Simulation summary

- CdZn2Mg2O5 (Imm2): DFT-r2SCAN (remark: doubtful) hole effective mass m_h* harmonically averaged over directions 0.818 m_e
- Al4Te3S3 (Cm): DFT-r2SCAN (remark: doubtful) hole effective mass m_h* harmonically averaged over directions 1.390 m_e
- GaAl5In2Te3SeS4 (Cm): rVV10 hole effective mass m_h* harmonically averaged over directions 0.315 m_e, ΔH_mix relative to In2Al5GaTe4S4 (Cm) and In2Al5GaSe4S4 (Cm) 4.685 meV/atom
- CoI3 (R-3), two-dimensional crystal, 1 layer: r²SCAN+rVV10 hole effective mass m_h* harmonically averaged over directions 0.723 m_e
- Al2GaIn2Sb5 (I-4m2): DFT-r2SCAN hole effective mass m_h* harmonically averaged over directions 0.108 m_e
- Tl2PdBr4Cl2 (I4/mmm): DFT-PBEsol (remark: doubtful: the gap is so narrow that the bands may be inverted) hole effective mass m_h* harmonically averaged over directions 0.932 m_e
- Sb4SiS8 (F-43m): DFT-PBEsol hole effective mass m_h* harmonically averaged over directions 0.630 m_e, arithmetic mean of the Voigt and Reuss shear moduli 6.47 GPa, VRH-averaged elastic modulus E 18.45 GPa, stiffness matrix element C11 55.63 GPa, stiffness matrix element C12 34.55 GPa, stiffness matrix element C44 4.61 GPa
- CdMgTeS (Cm): sX-LDA (remark: doubtful) hole effective mass m_h* harmonically averaged over directions 0.618 m_e
- Ba3Sr5Bi8O20 (Pm): DFT-PBEsol hole effective mass m_h* harmonically averaged over directions 1.514 m_e, ΔH_mix relative to Sr2Bi2O5 (Pnma) and Ba2Bi2O5 (Pnma) 4.632 meV/atom
- Pb3STeSe (C2/m): DFT-r2SCAN (remark: doubtful) hole effective mass m_h* harmonically averaged over directions 0.145 m_e
- InZnAsSe (R3m): r²SCAN-L hole effective mass m_h* harmonically averaged over directions 0.113 m_e
- CdSiAsP (I2_12_12_1): DFT-HSE06 hole effective mass m_h* harmonically averaged over directions 0.246 m_e